First-principles data

| Formula | Symmetry | Functional | Volume [Å³/atom] |
|---|---|---|---|
| BeIn2S4 | Pc | r²SCAN+rVV10 | 22.0 |
| Cs12Ag5BiCuV5Te20Se4 | F222 | r²SCAN+rVV10 | 37.8 |
| Co2TaTe2 | P21/m | DFT (r2SCAN) | 20.9 |
| Ta3Ga | P4/nmm | DFT (r2SCAN) | 17.5 |